DFT results

According to r2SCAN meta-GGA, Y₃Pt₄Ga₄ (Immm) has an electrons per atom (filled shells, Y 4d) of 2.0, a band centre from the Fermi level (filled shells, Y 4d) of -2.97 eV, an electrons per atom (filled shells, Pt 5d) of 9.0, a band centre from the Fermi level (filled shells, Pt 5d) of -3.70 eV, an electrons per atom (filled shells, Ga 4s) of 1.1 and a band centre from the Fermi level (filled shells, Ga 4s) of -6.90 eV.